* YScGa2N4 (P2/m), neutral Sc vacancy, 32-atom cell, from the pure elements: PBEsol energy of formation 8.4 eV
* Ba6CaMg (I4/mmm, no. 139), (1 0 0) facet, thickness t = 12.7 Å: HSE12s (remark: doubtful: it includes the strain energy of another functional's geometry) specific surface energy 0.3 J/m²
* Co2Ni3 (I4/mmm), (110) surface, 6.9 Å film: PBEsol specific surface energy 2.8 J/m²
* CMoNTa (P-3m1, no. 164), neutral tantalum on the molybdenum site, calculated in a cell of 32 atoms: r2SCAN+rVV10 density of states within about 0.4 eV of the Fermi energy 0.283 states/eV per atom
* GaPO2S2 (P1), Sb substituting for P, 1 in 6: r2SCAN+D4+SOC (remark: doubtful: it includes the strain energy of another functional's geometry) energy of substitution 2.8 eV
* CaGa2Ni2 (I4/mmm, no. 139), (1 0 0) facet, thickness t = 6.1 Å: HSE06 calculated Eg 0.0 eV
* AuSb (Pnma, no. 62): SevenNet-l3i5 (machine-learned potential) mean atomic volume 23 A^3/atom
* Fe4Ge5Si3 (C2, no. 5): PET-OMat-S (machine-learned potential) S-wave velocity of the polycrystalline material 3.257 km s⁻¹, θD from elastic constants 427.5 K
* Ge3Mo4V (I4/mcm, no. 140), (1 0 1) facet, thickness t = 6.5 Å: PBEsol electron work function 4.4 eV
* β-Ga2O3 (C2/m), As substituting for Ga (4-fold site), 1 in 12: HSE06 calculated largest Eg near the Fermi energy 2.959 eV, calculated gap between the highest occupied and lowest unoccupied levels 2.959 eV; vs experiment: undoped Ga2O3 (monoclinic, C2/m): band gap 4.9 eV
* MgSbZr, (100) film, approximately 11 Å thick, indexed in the unit cell of the ordered structure: HSE06 density of states within about 0.2 eV of the Fermi energy 0.322 states/eV per atom
* Be2CdHgTe4 (I-4, no. 82): SevenNet-l3i5 (machine-learned potential) enthalpy of formation -0.3 eV per atom
* Ba2InGa3O8 (R-3m): r2SCAN+D4 (remark: doubtful: it includes the strain energy of another functional's geometry) enthalpy of mixing ΔH_mix from the Fd-3m end members BaIn2O4 and BaGa2O4 -1.081 meV atom⁻¹
* Al5N6Sc (P31m, no. 157), neutral missing aluminum atom (site 2 of 2), calculated in a cell of 36 atoms: HLE17 net μ_spin per cell 3 μ_B, maximum local spin moment 0.578 μ_B
* Cs4Fe2O5 (C2/c), neutral O vacancy (site 2 of 3), 44-atom cell: r2SCAN (remark: not the ground state) net μ_spin per cell 38 μ_B, maximum local spin moment 3.729 μ_B
* Al2AsIn2PSb2 (Amm2, no. 38): r2SCAN CBM effective mass 0.13 m0